First-principles data

According to AM05, Ta5Mo3 (R32) has a N(E) within ~0.2 eV of EF of 1.058 states/eV per atom.

At the PBE level, Mg5ZnO6 (C2/m) (-1% biaxial strain in the (001) plane) shows a hole effective mass (harmonic mean over directions) of 1.742 mₑ, a strain energy per atom of 2.366 meV per atom and a half-trace of the in-plane stress tensor (compression negative) of -3.670 GPa.

At the optB88-vdW level, CaO2 (I4/mmm) shows an electron effective mass of 1.47 mₑ.

At the PET-MAD-S 1.6 (machine-learned potential) level, Ba2TiMoO6 (P4/mmm) (-2.4% strain applied along the [110] axis) shows an average volume per atom of 12.8 Å³ per atom.

At the PBEsol level, Si4GeCSn2 (Cm) shows a N(E) within ~0.2 eV of EF of 0.122 states/eV per atom.

At the PBE+rVV10L level, In2PAs (P-4m2) (remark: without LO-TO splitting) shows a highest Γ-point phonon frequency of 285 cm-1.

According to PBE+D3(BJ), NbTiS4 (P-6m2) has a N(E) within ~0.2 eV of EF of 0.526 states/eV per atom.

According to PBEsol, CsRbSnF6 (P3m1) (remark: doubtful) has a hole effective mass (harmonic mean over directions) of 8.206 mₑ.

According to WC, a two-dimensional structure of GeTe (+1% in-plane biaxial strain) has an ionization energy of 4.24 eV.

At the PET-MAD-S 1.6 (machine-learned potential) level, SnSiGe2 (R3m) (-3% biaxial strain in the (0001) plane) shows an average volume per atom of 23.9 Å³ per atom.

At the r2SCAN level, SnGe3Te4 (C2/m) shows an a-axis lattice constant of 14.23 Å, a unit-cell edge length b of 4.294 Å, a cell length c of 7.458 Å, a calculated density of 6.272 g/cm³, a nearest-neighbor distance averaged over all atoms of 2.976 Å and a ∠(a, c) of the conventional cell of 100.2 deg.

At the PET-OMat-S (machine-learned potential) level, Re3Mn3In2C2 (P-4m2) (remark: not the ground state) shows an average volume per atom of 13.5 Å³ per atom.